Calculated properties

At the PBEsol+U level, NbO4Zr [I4_1md, #109] shows a max. thickness-shear k² of 0.1 %, a largest thin-film piezoelectric coefficient e31,f of 0.26 C/m2 and an energy-harvesting figure of merit FOM_max of 0.2 GPa.

At the r²SCAN+U and HSE06 level, CaO12Ti4Y3 [P1, #1] shows a max. thickness-shear k² of 0.5 %, a largest thin-film piezoelectric coefficient e31,f of 0.41 C/m2 and an energy-harvesting figure of merit FOM_max of 0.74 GPa.

At the DFT (r2SCAN) level, AlCuSeTe [I2_12_12_1, #24] shows a max. thickness-shear k² of 0.0 %, a largest thin-film piezoelectric coefficient e31,f of 0.02 C/m2 and an energy-harvesting figure of merit FOM_max of 0 GPa.

According to r²SCAN and PBEsol+U, SrCaFe2As2F2 [P4mm] has a max. thickness-shear k² of 0.3 %, a largest thin-film piezoelectric coefficient e31,f of 0.16 C/m2 and an energy-harvesting figure of merit FOM_max of 0.14 GPa.

According to DFT (r2SCAN), CuDy3Se7Si [P6_3, #173] has a max. thickness-shear k² of 22.4 %, a largest thin-film piezoelectric coefficient e31,f of 1.52 C/m2 and an energy-harvesting figure of merit FOM_max of 12.2 GPa.

At the r²SCAN+U and HSE06 level, MnNiO12V4 [C2, #5] shows a max. thickness-shear k² of 0.3 %, a largest thin-film piezoelectric coefficient e31,f of 0.11 C/m2 and an energy-harvesting figure of merit FOM_max of 0.16 GPa.

According to DFT (r2SCAN), TaMnFeGe [F-43m] has a max. thickness-shear k² of 0.0 %, a largest thin-film piezoelectric coefficient e31,f of 0.20 C/m2 and an energy-harvesting figure of merit FOM_max of 0.07 GPa.

At the r²SCAN+rVV10 and r²SCAN level, cesium monoantimonide (CsSb) [P2_12_12_1, #19] shows a max. thickness-shear k² of 2.0 %, a largest thin-film piezoelectric coefficient e31,f of 0.17 C/m2 and an energy-harvesting figure of merit FOM_max of 0.37 GPa.